[DFT (r2SCAN)] AuAg8 in I4/mmm: average DOS within approximately ±0.2 eV of the Fermi level = 0.248 states/eV per atom
[hybrid DFT (HSE06)] Ca6GeO8 in Fm-3m, neutral interstitial Li atom, vs. pure elements, 30 atoms/cell: defect formation enthalpy ΔH_f = 0.10 eV
[HSEsol] Pd4Ag3Ga (100) surface in I4/mmm, slab thickness = 4.2 Å (remark: doubtful: it includes the strain energy of another functional's geometry): γ_surf = 1.25 J m⁻²
[DFT (r2SCAN)] silver aluminum selenide (AgAlSe2) in P42/m: formation energy = -0.67 eV atom⁻¹
[DFT (PBEsol)] GdNi2 in Fd-3m, Y substituting for Gd, 1 in 8: ΔE_sub = 0.02 eV
[hybrid DFT (HSE06)] Y2Sc2O in P4/mmm, neutral Sc monovacancy (12-fold site), cell size N_atoms = 30: average DOS within approximately ±0.4 eV of the Fermi level = 0.822 states/eV per atom
[r2SCAN+D3(BJ)+SOC] Ca2SnBi4 in I4/mmm, neutral Ca monovacancy, cell size N_atoms = 28: average DOS within approximately ±0.4 eV of the Fermi level = 0.486 states/eV per atom
[HSE06+D3] BiInTe3 in P21/m: calculated minimum direct band gap = 0.879 eV
[hybrid DFT (HSE06)] PbSnSe2 (11-20) surface in R-3m, slab thickness = 4.3 Å: ionisation energy = 5.03 eV
[HISS] MgPbSSe in P-6m2 (remark: doubtful): conduction-band effective mass = 0.62 m₀
[hybrid DFT (HSE06)] ZrTaN3 (100) surface in Pnma, slab thickness = 11.4 Å: calculated E_gap = 1.13 eV
[hybrid DFT (HSE06)] Ti3Al in P63/mmc, Re substituting for Ti, 1 in 18: calculated E_LUMO − E_HOMO = 0.000 eV
[rev-vdW-DF2] Pt7Ag2 (0001) surface in P-31m, slab thickness = 13.8 Å (remark: doubtful: it includes the strain energy of another functional's geometry): γ_surf = 1.72 J m⁻²
[rSCAN] MgZn7SSe7 in Cm, neutral S self-interstitial, vs. pure elements, 32 atoms/cell (remark: doubtful: it includes the strain energy of another functional's geometry): defect formation enthalpy ΔH_f = 1.86 eV
[r2SCAN+D3(BJ)-ATM] wurtzite-stannite Li2CdGeS4, neutral Li antisite on the Ge site, cell size N_atoms = 32: net spin magnetisation per cell = 1 Bohr magnetons, maximum site-projected spin moment = 0.240 Bohr magnetons
[DFT (r2SCAN)] Li2CrCl4 in C2/c (remark: not the ground state): maximum site-projected spin moment = 3.596 Bohr magnetons